First-principles data

crystal; space group; theory; AFQMC cohesive energy density [eV/Å³]
tungsten dinitride; P6422, no. 181; derived from r2SCAN and from AFQMC on cohesion (with the RPA's size correction); 0.2997
chalcopyrite ZGP; -; derived from r2SCAN and from AFQMC on cohesion (with the RPA's size correction); 0.1698
Sr2SiS4; P21/m, no. 11; derived from r2SCAN and from AFQMC on cohesion (with the RPA's size correction); 0.192
xenotime yttrium orthophosphate; -; derived from r2SCAN and from AFQMC on cohesion (with the RPA's size correction); 0.5416